Computed values

HgO₈SSeZn (space group No. 6); PW91 (remark: doubtful: the cell and its end members may not have kept one structure); mixing energy relative to HgZnSe₂O₈ and HgZnS₂O₈ in the Pm structure -5.561 meV/atom